Computed values

- diamond cubic Si, (F(i) + C(i)) complex, charge 0, spin 1/2, about Cs symmetry, nucleus: Si with 4 Si at 2.30 to 2.37 Å, 3.4 Å from the atom with the most spin, mean of 2 alike: DD-PBE0 on HSE06 geometries (remark: sensitive to the k-mesh; the isotropic part lacks core polarization) Fermi-contact hyperfine coupling a for silicon-29 -38.3 MHz, A_dip(²⁹Si) (A∥ = A_iso + 2A_dip) -6.15 MHz
- zinc blende SiC, v(Si), 3C polytype, charge -1, spin 3/2, about Td symmetry, nucleus: Si with 4 C at 1.88 to 1.89 Å, 4.65 Å from the atom with the most spin, mean of 12 alike: PBEsol on HSE06 geometries (remark: the isotropic part lacks core polarization) Fermi-contact hyperfine coupling a for silicon-29 -1.30 MHz, A_dip(²⁹Si) (A∥ = A_iso + 2A_dip) -0.33 MHz
- beta-Si3N4, Zn(Si), charge -1, spin 1/2, about Cs symmetry, nucleus: Si with 4 N at 1.72 to 1.74 Å, 1.74 Å from the atom with the most spin, mean of 2 alike: HSE06 (remark: the isotropic part lacks core polarization) Fermi-contact hyperfine coupling a for silicon-29 28.7 MHz, A_dip(²⁹Si) (A∥ = A_iso + 2A_dip) 0.34 MHz
- α-quartz SiO2 (P3_221), C(Si), charge +1, spin 1/2, about C1 symmetry, nucleus: Si with 4 O at 1.61 to 1.62 Å, 3.49 Å from the atom with the most spin: HSE06 (remark: the isotropic part lacks core polarization) Fermi-contact hyperfine coupling a for silicon-29 1.76 MHz, A_dip(²⁹Si) (A∥ = A_iso + 2A_dip) -0.46 MHz